At the r²SCAN+rVV10 level, Pb(100) [Fm-3m]/AgAlSe2(101) [I-42d] shows a shortest distance across of 2.89 Å and an interface dipole of -0.907 eV. At the r²SCAN+rVV10 level, InGaAs2(100) [P-4m2] [zincblende (110)]/InP(110) [F-43m] shows a work of separation of 1.64 J/m², a shortest distance across of 2.37 Å and an interface dipole of 0.0937 eV.